Calculated properties

When an indium substitutional on zirconium (In_Zr) in Zr3SnO8 in P-43m (1 in every 12 substituted) is calculated with r2SCAN+D3(BJ), the total spin magnetic moment of the cell is 0.990 Bohr magnetons and the maximum local spin moment is 0.046 Bohr magnetons.
We ran B1WC on a bismuth substitutional on selenium (Bi_Se) (site 3 of 6) in In5Ga3Te2Se6 in P1 (1 in every 12 substituted) (remark: doubtful) and found that its total spin magnetic moment of the cell is 0.500 Bohr magnetons and its maximum local spin moment is 0.140 Bohr magnetons.